First-principles data

Ti2MgC(11-20) surface in R-3m, 9.2 Å film by DFT-HSE06 => workfunction 3.31 eV
MgZn2Al2 in I4/mmm, (100) surface, 7.7 Å film by DFT (LDA) (remark: doubtful) => workfunction 4.16 eV
Au4Pt(101) surface in I4/m, 6.9 Å film by DFT-HSE06 (remark: doubtful) => workfunction 5.20 eV
Ir2PtNiAl4 in P4mm, (110) surface, 6.2 Å film by r2SCAN+rVV10 => workfunction 5.06 eV
BiZrY(100) surface in I4/mmm, 6.4 Å film by HSE03+SOC => workfunction 3.43 eV
SrRuRhP2 in I-4m2, (100) surface, 3.9 Å film by DFT-PBEsol => workfunction 4.54 eV
Al7Ti3(110) surface in C2/m, 11.2 Å film by DFT (LDA) => workfunction 4.08 eV
VNb2TaN4(11-20) surface in P3m1, 5.8 Å film by optPBE-vdW (remark: doubtful) => workfunction 4.33 eV
Ni3CoSc4(110) surface in P4/mmm, 4.4 Å film by DFT-HSE06 (remark: doubtful) => workfunction 3.30 eV
Ba5Mg4Ga, (110) film, about 9 Å thick ({110} on the underlying cubic axes), with Al for the outermost Ga by DFT-r2SCAN => workfunction 2.57 eV
Sn3Ni2, slab model of the (0001) surface, about 12 Å thick, with Al for the outermost Sn by DFT-r2SCAN => workfunction 4.51 eV
TiNiSi-type SnPdLa(001) surface, 11.9 Å film by optB88-vdW => workfunction 2.73 eV
Al2AuBaGe(100) surface in I4mm, 13.3 Å film by DFT-PBEsol => workfunction 3.51 eV
ZrPd2In, (110) film, about 7 Å thick by DFT-HSE06 => workfunction 4.23 eV
Al4AuPtBa2(010) surface in Amm2, 6.4 Å film by DFT-r2SCAN => workfunction 2.47 eV
MgIrRhAl in F-43m, (110) surface, 6.4 Å film by DFT-PBEsol => workfunction 4.58 eV
InMoO4(010) surface in Cmmm, 10.2 Å film by DFT-PBEsol (remark: doubtful: the cell isn't fully relaxed) => workfunction 4.57 eV
MgSc2Ir in P4/mmm, (110) surface, 4.4 Å film by r2SCAN+SOC => workfunction 3.46 eV
InCu2Hf(110) surface in Fm-3m, 4.5 Å film by WC => workfunction 4.04 eV
TaAu5 in C2/m, (100) surface, 11.9 Å film by vdW-DF3-opt1 => workfunction 4.80 eV
CuSrO2(100) surface in Cmcm, 7.2 Å film by DFT-PBEsol (remark: doubtful) => workfunction 2.12 eV
SnY2C(10-10) surface in P6_3/mmc, 12.4 Å film by DFT-HSE06 (remark: doubtful) => workfunction 3.39 eV
Sn3Y, slab model of the (111) surface, about 11 Å thick, with Pb for the outermost Sn by DFT-r2SCAN => workfunction 3.71 eV
BiSn2Au3(100) surface in P2_1/m, 14.4 Å film by TM => workfunction 4.22 eV